DFT results

crystal & symmetry & case & functional & result \\
\hline
Ag6P2TeS7 & Pm & - & DFT-r2SCAN & effective mass of electrons 0.25 m0 \\
TlOCl & - & substitutional S on the Cl site (S$_\text{Cl}$) in a sheet, 1/8 substitution & DFT-HSE06 & unit-cell parameter a 3.686 Å; b-axis length 4.187 Å; vertical distance between the top and bottom atoms 5.839 Å; avg. dopant–NN distance (2 neighbors) 2.615 Å; relative change in area per atom 0.101 % \\